{"formula": "I4/mcm CoSn2(100) on Fm-3m HfO2(111)", "xc": "r2SCAN+rVV10 with HSE06 band edges", "remark": "this method failed a lab check: a barrier's change between two metals on one substrate", "barrier height ΦBn [eV]": 1.86, "barrier height ΦBp [eV]": 3.57}
{"formula": "Sb(0001)/CeO2(111)", "xc": "r2SCAN+rVV10 with HSE06 band edges", "barrier height ΦBn [eV]": 0.93}